Calculated properties

Ho2Pd6Be [Fm-3m], (1 1 1)-oriented surface by r2SCAN => work function 4.53 eV